Simulation summary

## Sn3Se4 (C2/m)
r2SCAN+rVV10 results
density of states N(E) averaged over approximately E_F ± 0.2 eV: 0.367 states/eV per atom

## (100) orthorhombic Au1 Ca1 In1 surface (Pnma), 10.9-Å-thick slab
WC results
density of states N(E) averaged over approximately E_F ± 0.2 eV: 0.512 states/eV per atom

## (100) orthorhombic Ti1 V5 surface (Cmmm), 8.6-Å-thick slab
HSEsol results
density of states N(E) averaged over approximately E_F ± 0.2 eV: 0.908 states/eV per atom

## (11-20) rhombohedral Ba1 Cu1 surface (R-3m), 4.4-Å-thick slab
r²SCAN results
density of states N(E) averaged over approximately E_F ± 0.2 eV: 0.544 states/eV per atom

## CoPt8 (I4/mmm), (100) surface, 16.5 Å film
HSE results
density of states N(E) averaged over approximately E_F ± 0.2 eV: 0.594 states/eV per atom
spin polarisation near the Fermi level: -8.46 %
maximum spin magnetic moment on a single atom: 2.531 Bohr magnetons

## UCuSb2 (P4/nmm), (100) surface, 6.4 Å film
rMS-RPBEl results
density of states N(E) averaged over approximately E_F ± 0.2 eV: 1.142 states/eV per atom
spin polarisation near the Fermi level: 74.11 %
maximum spin magnetic moment on a single atom: 2.438 Bohr magnetons

## orthorhombic N1 Si1 Zr3 (Cmcm)
MGGAC results
density of states N(E) averaged over approximately E_F ± 0.2 eV: 0.433 states/eV per atom

## Sc6Se5 (C2/m), (110) surface, 10.8 Å film
r2SCAN+rVV10 results
density of states N(E) averaged over approximately E_F ± 0.2 eV: 0.697 states/eV per atom

## Te1 Ti3, (111) thin film, ca. 7 Å thick
GGA-PBEsol results
density of states N(E) averaged over approximately E_F ± 0.2 eV: 1.433 states/eV per atom

## hexagonal Ge1 Nb1 Ru1 (P-6m2)
r²SCAN results
density of states N(E) averaged over approximately E_F ± 0.2 eV: 0.468 states/eV per atom
Fermi velocity averaged over the Fermi surface: 6.025 10⁵ m/s

## (101) tetragonal Al1 Ta2 surface (I4/mcm), 5.9-Å-thick slab
r2SCAN+SOC results
density of states N(E) averaged over approximately E_F ± 0.2 eV: 0.797 states/eV per atom

## (10-10) rhombohedral Mg1 S2 Sc1 surface (R-3m), 10.4-Å-thick slab
HSEsol results
density of states N(E) averaged over approximately E_F ± 0.2 eV: 0.197 states/eV per atom

## (110) orthorhombic Au1 Cu2 Zn1 surface (Pmmm), 17.4-Å-thick slab
r²SCAN results
density of states N(E) averaged over approximately E_F ± 0.2 eV: 0.284 states/eV per atom

## monoclinic Ge1 Mn1 Se4 (P2/m)
r²SCAN results
density of states N(E) averaged over approximately E_F ± 0.2 eV: 0.236 states/eV per atom
spin polarisation near the Fermi level: 21.28 %
maximum spin magnetic moment on a single atom: 3.228 Bohr magnetons

## (010) orthorhombic C5 Hf3 Nb1 V1 surface (Imm2), 9.0-Å-thick slab
GGA-PBEsol results
density of states N(E) averaged over approximately E_F ± 0.2 eV: 0.234 states/eV per atom

## hexagonal Cu1 Dy1 Sn1 (P63mc)
r²SCAN results
density of states N(E) averaged over approximately E_F ± 0.2 eV: 2.098 states/eV per atom
spin polarisation near the Fermi level: -88.25 %
maximum spin magnetic moment on a single atom: 4.712 Bohr magnetons

## (10-11) hexagonal Ge6 Hf1 Ni6 surface (P6/mmm), 11.4-Å-thick slab
HSE results
density of states N(E) averaged over approximately E_F ± 0.2 eV: 0.397 states/eV per atom

## Cu1 In1 Mg1 Ti1, (110) thin film, ca. 11 Å thick
GGA-PBEsol results
density of states N(E) averaged over approximately E_F ± 0.2 eV: 0.958 states/eV per atom

## trigonal Co2 Si3 (P-3m1)
HLE17 results
density of states N(E) averaged over approximately E_F ± 0.2 eV: 0.325 states/eV per atom

## (110) cubic La1 Pt1 surface (Fm-3m), 8.4-Å-thick slab
GGA-PBEsol results
density of states N(E) averaged over approximately E_F ± 0.2 eV: 0.637 states/eV per atom

## (10-11) hexagonal Ge6 Mn6 Zr1 surface (P6/mmm), 11.5-Å-thick slab
r²SCAN results
density of states N(E) averaged over approximately E_F ± 0.2 eV: 0.508 states/eV per atom
spin polarisation near the Fermi level: -1.05 %
maximum spin magnetic moment on a single atom: 3.687 Bohr magnetons

## (10-10) hexagonal Al3 Co2 Ti3 surface (P-62m), 11.6-Å-thick slab
WC results
density of states N(E) averaged over approximately E_F ± 0.2 eV: 0.792 states/eV per atom

## cubic Mn1 Nb1 Ru1 Ti1 (F-43m)
GGA-PBEsol results
density of states N(E) averaged over approximately E_F ± 0.2 eV: 0.330 states/eV per atom
Fermi velocity averaged over the Fermi surface: 4.031 10⁵ m/s
Voigt–Reuss–Hill shear modulus: 102.1 GPa
Young's modulus (Voigt–Reuss–Hill average): 267.6 GPa
elastic stiffness c11: 438.1 GPa
elastic stiffness c12: 133.6 GPa

## tetragonal Ca4 Pd5 Zr1 (P4/mmm)
r²SCAN results
remark: doubtful
density of states N(E) averaged over approximately E_F ± 0.2 eV: 0.385 states/eV per atom